C (carbon), substitutional P impurity (P_{C}) in a sheet, 1/32 substitution by HSE06 → computed energy separation between the highest filled and lowest empty states 1.083 eV, total spin moment per cell 1 μ_B, largest on-site spin moment 0.107 μ_B
Pb1 Se2 Sn1 (P1), neutral antisite Se on the Pb sublattice (Se_{Pb}) (site 3 of 3), 24-atom host supercell by HSE06 (remark: doubtful: the step to a band edge, which was taken from another method's bands, may not hold here) → computed energy separation between the highest filled and lowest empty states 0.000 eV
InGa2AlAs4 (Pm), neutral Ga-on-Al antisite, 32-atom cell by HSE06 → computed energy separation between the highest filled and lowest empty states 0.797 eV
ordered AlP0.5As0.5 (R3m), As-site Sn (Sn_{As}), 25% Sn doping by PBE → computed energy separation between the highest filled and lowest empty states 0.000 eV
ordered Cd0.5Hg0.5S0.5Te0.5 (R3m) by revTPSS → computed energy separation between the highest filled and lowest empty states 0.000 eV
As7 Ga5 In2 (P1), neutral vacancy on the Ga sublattice (V_{Ga}) (site 3 of 5), 28-atom host supercell by PBEsol+D3(BJ) → computed energy separation between the highest filled and lowest empty states 0.000 eV
Ge2 Si5 (R-3m), Ge-site Ga (Ga_{Ge}) (next to 1 Ge and 3 Si), 8.33% Ga doping by PBEsol → computed energy separation between the highest filled and lowest empty states 0.000 eV
Hg6 Se5 Te1 (P3m1) by HSE06 → computed energy separation between the highest filled and lowest empty states 0.000 eV
ordered GaP0.2As0.4Sb0.4 (Imm2) by PBEsol → computed energy separation between the highest filled and lowest empty states 0.000 eV
As5 In6 Sb1 (P3m1) by PBE+D3(BJ) → computed energy separation between the highest filled and lowest empty states 0.000 eV
antifluorite magnesium silicide, neutral antisite Si on the Mg sublattice (Si_{Mg}), 24-atom host supercell by r2SCAN → computed energy separation between the highest filled and lowest empty states 0.000 eV
ordered Si2.5Ge0.5N4 (Pm), N-site C (C_{N}) (site 1 of 8), 1/16 substitution by PBE0@PBE → computed energy separation between the highest filled and lowest empty states 2.405 eV, total spin moment per cell 1 μ_B, largest on-site spin moment 0.232 μ_B
FeSi-type rhodium silicide by r2SCAN → computed energy separation between the highest filled and lowest empty states 0.000 eV
normal spinel Zn2SnO4 (Fd-3m) by B3LYP → computed energy separation between the highest filled and lowest empty states 2.425 eV
ordered Ga0.6Al0.4As (P1), neutral vacancy on the As sublattice (V_{As}) (site 3 of 5), 30-atom host supercell by optB86b-vdW (remark: doubtful: the moment doesn't fit the electron count, so bands are partly filled on this k-mesh) → computed energy separation between the highest filled and lowest empty states 0.000 eV
ordered Sn0.5Ge0.25Si0.25O2 (Imm2), Sn-site Bi (Bi_{Sn}) (site 2 of 2), 16.7% Bi doping by HSE06 → computed energy separation between the highest filled and lowest empty states 0.000 eV
Sn4GeS5Se5 (P3m1) by PBE+D3(BJ) → computed energy separation between the highest filled and lowest empty states 0.049 eV
Al1 As1 Bi1 In1 (Pm), neutral native As interstitial (As_{i}), 32-atom host supercell by mBJ → computed energy separation between the highest filled and lowest empty states 0.000 eV
Al2 Ga3 In1 Sb6 (P31m), Ga-site Pb (Pb_{Ga}), 1/9 substitution by PBEsol → computed energy separation between the highest filled and lowest empty states 0.000 eV
In4AlP3Sb2 (Cm), Sn substituting for Sb (next to 3 Al and 1 In), 1 in 6 by PBEsol → computed energy separation between the highest filled and lowest empty states 0.000 eV
ordered InP0.5Sb0.5 (P-4m2) by PBE → computed energy separation between the highest filled and lowest empty states 0.000 eV
ordered MoSe0.25Te1.75 (P3m1), neutral vacancy on the Mo sublattice (V_{Mo}) (site 4 of 4), 36-atom host supercell by r2SCAN → computed energy separation between the highest filled and lowest empty states 0.000 eV
willemite-II silicon nitride, N-site C (C_{N}), 1/16 substitution by PBE0@PBE → computed energy separation between the highest filled and lowest empty states 2.977 eV, total spin moment per cell 1 μ_B, largest on-site spin moment 0.222 μ_B
ordered Cd0.6Hg0.4Se0.4Te0.6 (R3m) by r2SCAN → computed energy separation between the highest filled and lowest empty states 0.000 eV